According to HSE, BiSr4LiNaAsTe2 in Pmmn has a calculated electronic band gap of 1.6 eV.